La16OTe31 in #8 / r²SCAN / net spin moment 0.00 μB per atom
MoRbS2Se2Ta in #25 / r²SCAN+rVV10 / net spin moment 0.00 μB per atom
BeBi in Pmma / optB86b-vdW / net spin moment 0.00 μB per atom
BiSbSe3 in #14 / r²SCAN+D4 / net spin moment 0.00 μB per atom